DFT results

formula & symmetry & case & method & electron affinity (EA) [eV] \\
\hline
In4PAs3 (010) & No. 8 & 8.5 Å thick & hybrid DFT (HSE06) & 3.81 \\